First-principles data

Within rSCAN, cubic Ba₂P (space group Fm3̄m, no. 225) is found to have an E_form of -0.98 eV per atom.

cubic Br₆Cs₂GaNa (space group Fm3̄m, no. 225) was studied in r²SCAN+D3(BJ)-ATM, where its E_form equals -1.74 eV per atom.

tetragonal PtV₇ (space group I4/mmm, no. 139) was studied in PBEsol, where its E_form equals -0.25 eV per atom.

orthorhombic Be₂Cd₂SeTe₃ (space group Fmm2, no. 42) was studied in PBEsol, where its E_form equals -0.37 eV per atom.

monoclinic Al₃GaHg₂Se₄ (space group Cm, no. 8) was studied in PBEsol, where its E_form equals -0.46 eV per atom.

tetragonal LaMn₂Si₂ (space group I4/mmm, no. 139) was studied in PBEsol, where its E_form equals -0.56 eV per atom.

tetragonal AsCs₂PSr₂ (space group P4mm, no. 99) was studied in PET-OMAD-S (machine-learned potential), where its E_form equals -0.79 eV per atom.

Within vdW-DF-cx, tetragonal Si₂TiW₂Zr (space group P4mm, no. 99) (remark: doubtful: it includes the strain energy of another functional's geometry) is found to have an E_form of -0.49 eV per atom.

Within PBEsol, trigonal Ge₁₁Sn₅ (space group P3m1, no. 156) is found to have an E_form of 0.09 eV per atom.

CsSrCO3F (space group P-6m2) was studied in r²SCAN, where its E_form equals -2.61 eV per atom.

Within r²SCAN+rVV10, CuGeF6 (space group P-1) (remark: doubtful: it includes the strain energy of another functional's geometry) is found to have an E_form of -2.36 eV per atom.

Within r²SCAN, tetragonal BErPtRh₂ (space group P4/mmm, no. 123) is found to have an E_form of -0.97 eV per atom.

SiPdGe (space group P-62m) was studied in r²SCAN, where its E_form equals 0.10 eV per atom.

orthorhombic CaCuLaPt (space group Amm2, no. 38) was studied in PBEsol, where its E_form equals -0.60 eV per atom.

Within PET-OMAD-S (machine-learned potential), orthorhombic KNa₂P (space group Pmmn, no. 59) is found to have an E_form of -0.28 eV per atom.

Within HSE06, tetragonal CuNi₂Sn (space group I4̄m2, no. 119) (remark: doubtful: it includes the strain energy of another functional's geometry) is found to have an E_form of -0.11 eV per atom.

Within PBEsol, hexagonal Cd₃MgPd₂ (space group P6/mmm, no. 191) is found to have an E_form of -0.22 eV per atom.

tetragonal Ga₂NiRhSr (space group I4̄m2, no. 119) was studied in rSCAN, where its E_form equals -0.58 eV per atom.

tetragonal AlMgZr₂ (space group I4/mmm, no. 139) was studied in r²SCAN+SOC, where its E_form equals -0.21 eV per atom.

Within SOGGA11, trigonal Ge₃S₄Se₂ (space group P3m1, no. 156) (remark: doubtful: it includes the strain energy of another functional's geometry) is found to have an E_form of -0.08 eV per atom.

tetragonal Cu₂In₂Sr (space group I4/mmm, no. 139) was studied in PET-OMat-S (machine-learned potential), where its E_form equals -0.20 eV per atom.

Within PET-OMat-S (machine-learned potential), cubic Li₃Se₄V (space group P4̄3m, no. 215) is found to have an E_form of -0.98 eV per atom.

cubic AuSbSr₂ (space group Fm3̄m, no. 225) was studied in RPA@r²SCAN, where its E_form equals -1.04 eV per atom.

Within r²SCAN+SOC, trigonal CN₅Zr₆ (space group P3̄m1, no. 164) is found to have an E_form of -1.81 eV per atom.

Ta4WNb (space group P4/mmm) was studied in PET-MAD-S 1.6 (machine-learned potential), where its E_form equals -0.04 eV per atom.

Within vdW-DF2, monoclinic C₂ClFLa₂P₄ (space group Pm, no. 6) is found to have an E_form of -1.09 eV per atom.

Within r²SCAN, orthorhombic Al₂HfTa (space group Cmmm, no. 65) is found to have an E_form of -0.32 eV per atom.

Within HSE06, orthorhombic AgCl₃Li₂ (space group Immm, no. 71) is found to have an E_form of -1.42 eV per atom.

Within LDA, CsKFeGeTe4 (space group I222) is found to have an E_form of -0.39 eV per atom.

Within LDA, orthorhombic Mn₃Nb₂Ru₃TaTi₃ (space group Cmm2, no. 35) (remark: doubtful: it includes the strain energy of another functional's geometry) is found to have an E_form of -0.42 eV per atom.

tetragonal BaMg₂Sr (space group P4/mmm, no. 123) was studied in PBEsol, where its E_form equals -0.06 eV per atom.

Sr2AgZn (space group P4/mmm) was studied in LDA, where its E_form equals -0.19 eV per atom.